* monoclinic Ce2Na3S6Ti [C2/m]: DFT (r2SCAN) max. atomic-sphere spin moment ms 0.97 Bohr magnetons
* trigonal CaI6Mn2 [P-31m]: r2SCAN+U+rVV10 max. atomic-sphere spin moment ms 4.64 Bohr magnetons
* monoclinic IrO6Pt2 [C2/m]: r2SCAN+rVV10 max. atomic-sphere spin moment ms 0.38 Bohr magnetons
* monoclinic F8Ni2Pt [C2/m]: r2SCAN+U max. atomic-sphere spin moment ms 1.73 Bohr magnetons
* tetragonal Mn(BH4)2 (manganese(II) borohydride) [I4_1/acd]: DFT (r2SCAN) max. atomic-sphere spin moment ms 3.97 Bohr magnetons, splitting between spin-up and spin-down bands averaged over the top 1 eV of filled states 0.011 eV, avg. spin splitting (CBM to CBM + 1 eV) 0.010 eV, energy by which the best altermagnetic configuration is favored over the best non-altermagnetic one 0.1 meV per magnetic atom
* Na2LiMnH6 [Fm-3m]: DFT (r2SCAN) max. atomic-sphere spin moment ms 1.56 Bohr magnetons
* ZnRhF7 [Imma]: DFT (r2SCAN) max. atomic-sphere spin moment ms 0.96 Bohr magnetons, energy by which the best altermagnetic configuration is favored over the best non-altermagnetic one -0.4 meV per magnetic atom
* tetragonal CoCuGa2Ir2Ti2 [P-4m2]: DFT (r2SCAN) max. atomic-sphere spin moment ms 1.57 Bohr magnetons
* tetragonal B2Co5Ti3 [P4/mbm]: DFT (r2SCAN) max. atomic-sphere spin moment ms 0.97 Bohr magnetons, energy by which the best altermagnetic configuration is favored over the best non-altermagnetic one -12 meV per magnetic atom
* monoclinic Ba2CrO4 [P2_1/c]: r2SCAN+U max. atomic-sphere spin moment ms 1.48 Bohr magnetons, energy by which the best altermagnetic configuration is favored over the best non-altermagnetic one -0.5 meV per magnetic atom
* tetragonal Ge3La5 [I4/mcm]: DFT (r2SCAN) max. atomic-sphere spin moment ms 0.11 Bohr magnetons
* rhombohedral MgNi2O6W [R3]: r2SCAN+U max. atomic-sphere spin moment ms 1.67 Bohr magnetons